Formula, Space group, Case, Functional, Remark, Result, measured
Y2Mn2FeCoGe4, C222, -, r2SCAN+rVV10, -, volume 17 Å³/atom, -
TaTiSi4, Cm, -, rev-vdW-DF2, doubtful: it includes the strain energy of another functional's geometry, formation energy -0.1 eV/atom, -
Nb4InB2P, P-6m2, -, DFT (PBEsol), -, formation energy -0.7 eV/atom, -
Ta4Ru3Al, P4/mmm, -, HSE06 hybrid DFT, -, volume 16 Å³/atom, -
SrO2, Immm, on the lattice of CaO2, HISS, -, calculated smallest direct gap 5.642 eV, -
chalcopyrite-type CuPN2, -, +1.6% uniaxial strain along [001], TM, -, "energy relative to the unstrained cell 1.432 meV/atom; uniaxial stress, positive in tension 3.210 GPa", -
Sc2ZnAl3, R-3m, +1.5% biaxial strain in the (0001) plane, HSE06 hybrid DFT, -, volume 18 Å³/atom, -
ordered Cs0.75Rb0.25PbBr3, Pm, -, r2SCAN meta-GGA, -, density 4.979 g/cm³; mean distance to the nearest neighbour 3.108 Å; lattice constant a 9.791 Å; lattice constant b 4.602 Å; lattice constant c 16.82 Å; β of the conventional cell 90.01 °, -
Al2TeSe4, I4/m, -1% uniaxial strain along [110], SOGGA, -, volume 24 Å³/atom, -
ErMnCo4, F-43m, -, r2SCAN meta-GGA, -, formation energy -0.2 eV/atom, -
Sr2Ni2Si5Ge, Amm2, at 4 GPa, DFT (PBEsol), -, volume 16 Å³/atom, -
thortveitite-type Mn2As2O7, -, -, PBEsol+DMFT, not the ground state, calculated band gap 2.9 eV, -
Ti4GePN2, P-6m2, on the lattice of V4GePN2, r2SCAN meta-GGA, -, calculated band gap 0.0 eV, -
6H-ZnS, P6_3mc, at 3 GPa, r2SCANh, -, calculated smallest direct gap 3.602 eV, "ZnS (6H, P63mc) at ambient pressure: band gap 3.84 eV"
Pd4Cu, Fmmm, -, r2SCAN meta-GGA, -, density of states within about 0.4 eV of the Fermi level 1.367 states/eV per atom, -
LuInSe2, Amm2, -, SevenNet-0 (machine-learned potential), doubtful: it relaxed to a cell whose proportions differ from the given one's by over 8%; without LO-TO splitting, highest zone-center phonon 133 cm-1, -
Ag2HgGeS4, I-42m, -, HSE06 hybrid DFT, -, lattice constant a 5.625 Å; lattice constant c 11.81 Å; density 5.487 g/cm³; mean distance to the nearest neighbour 2.359 Å; shortest distance from Ge to its first shell of neighbours 2.234 Å; longest distance from Ge to its first shell of neighbours 2.234 Å, Ag2HgGeS4 (orthorhombic): density 5.629 g/cm³ (X-ray density)
Cd2OTe, P3m1, at 1 GPa, HSE06 hybrid DFT, -, lowest optical phonon at the zone centre (negative if imaginary) 28.12 cm⁻¹, -
VTaP2, Imm2, on the lattice of VMoP2, HSE06 hybrid DFT, -, density of states within about 0.2 eV of the Fermi level 0.147 states/eV per atom, -
FeAu3, Pmmn, on the lattice of TaAu3, PET-OMat-S (machine-learned potential), -, lowest optical phonon at the zone centre (negative if imaginary) 42.51 cm⁻¹, -
Hf2MoPd, Cmmm, -, r2SCAN meta-GGA, -, density of states within about 0.4 eV of the Fermi level 0.643 states/eV per atom, -
CaWS4, I4_1/a, -, LC-ωPBE+SOC, -, calculated smallest direct gap 6.457 eV, -
CaZnAgGa, F-43m, -, PBEsol+SOC, -, calculated band gap 0.0 eV, -
W2VSi2, P4/mbm, -, r2SCAN meta-GGA, -, resistivity from phonons at 300 K (in the basal plane) 78.56 μΩ cm; resistivity from phonons at 300 K (along c) 109.5 μΩ cm; electron-phonon coupling constant λ 1.114; electrons' mean free path at 300 K 1.733 nm, -